DFT results

Compound & Symmetry & Functional & Remark & Average volume per atom [Å3/atom] \\
\hline
La3CeCo2Ni2N2 & Fmmm, orthorhombic & r2SCAN & doubtful & 18.8 \\